DFT results

We ran DFT (r2SCAN) on TaNb2AlB8 (space group P6/mmm, No. 191) and found that its compression modulus is 259 GPa.